Calculated properties

Ar-doped Σ9 (114)[1-10] symmetric tilt grain boundary in bcc Mo, substituting for Mo 1.3 Å from the boundary plane, one solute atom per 0.84 nm² / DFT (r2SCAN) (remark: this method missed its lab check) / E_seg relative to a substitutional site in bulk Mo (negative if bound) -1.52 eV